## monoclinic Cu2Te3(001) (space group C2/m, monoclinic)
r²SCAN+rVV10 results
surface energy γ: 0.34 J m⁻²

## La3Mn4Sn4 (space group Immm)
r2SCAN results
magnetic moment: 0.00 μ_B/atom

## monoclinic ZnCrF5 (space group C2/c, monoclinic)
r²SCAN+U results
ΔE_f: -2.81 eV per atom

## tetragonal spinel CoMn2O4
r²SCAN+U, with HSE06's ε∞ results
static dielectric constant: 11.0